DFT results

DFT-r2SCAN gives orthorhombic Al2IrLa (space group Cmcm) a hyperbolic spectral bandwidth Δ(ħω) of 0.00 eV and a mean interband ε″ (800–2500 nm) of 32.

DFT-r2SCAN gives monoclinic Ag4Mg (space group C2/m) a hyperbolic spectral bandwidth Δ(ħω) of 0.00 eV and a mean interband ε″ (800–2500 nm) of 17.

DFT-r2SCAN predicts that tetragonal AuMg5Zn4 (space group P4/mmm) has a hyperbolic spectral bandwidth Δ(ħω) of 0.00 eV and a mean interband ε″ (800–2500 nm) of 64.

DFT-r2SCAN predicts that triclinic Ag5Ga2Sn2 (space group P-1) has a hyperbolic spectral bandwidth Δ(ħω) of 0.00 eV and a mean interband ε″ (800–2500 nm) of 54.

DFT-r2SCAN predicts that rhombohedral CaCuPdZn (space group R3m) has a hyperbolic spectral bandwidth Δ(ħω) of 0.00 eV and a mean interband ε″ (800–2500 nm) of 15.

DFT-r2SCAN gives Mg4Ag15In (space group P4/mmm) a hyperbolic spectral bandwidth Δ(ħω) of 0.00 eV and a mean interband ε″ (800–2500 nm) of 9.9.

DFT-r2SCAN gives CaYIn (space group P3m1) a hyperbolic spectral bandwidth Δ(ħω) of 0.00 eV and a mean interband ε″ (800–2500 nm) of 33.

DFT-r2SCAN gives monoclinic Au4Ba3Mg2 (space group C2/m) a hyperbolic spectral bandwidth Δ(ħω) of 0.00 eV and a mean interband ε″ (800–2500 nm) of 31.

DFT-r2SCAN gives monoclinic Au3BiSn2 (space group P21/m) a hyperbolic spectral bandwidth Δ(ħω) of 0.00 eV and a mean interband ε″ (800–2500 nm) of 69.

DFT-r2SCAN gives tetragonal Ga2MgSn2 (space group P4/mbm) a hyperbolic spectral bandwidth Δ(ħω) of 0.00 eV and a mean interband ε″ (800–2500 nm) of 88.

DFT-r2SCAN predicts that rhombohedral AgAu4BaSn2 (space group R-3m) has a hyperbolic spectral bandwidth Δ(ħω) of 0.11 eV and a mean interband ε″ (800–2500 nm) of 43.

DFT-r2SCAN predicts that orthorhombic Ge3LaNi5 (space group Cmcm) has a hyperbolic spectral bandwidth Δ(ħω) of 0.00 eV and a mean interband ε″ (800–2500 nm) of 42.

DFT-r2SCAN predicts that tetragonal MgPdTi (space group P4/nmm) has a hyperbolic spectral bandwidth Δ(ħω) of 0.00 eV and a mean interband ε″ (800–2500 nm) of 31.

DFT-r2SCAN predicts that hexagonal Ag3ScZn2 (space group P63/mmc) has a hyperbolic spectral bandwidth Δ(ħω) of 0.00 eV and a mean interband ε″ (800–2500 nm) of 39.

DFT-r2SCAN predicts that orthorhombic CaIrMgSn (space group Cmc21) has a hyperbolic spectral bandwidth Δ(ħω) of 0.00 eV and a mean interband ε″ (800–2500 nm) of 31.

DFT-r2SCAN gives tetragonal As2BaNi6 (space group P4/mmm) a hyperbolic spectral bandwidth Δ(ħω) of 0.00 eV and a mean interband ε″ (800–2500 nm) of 39.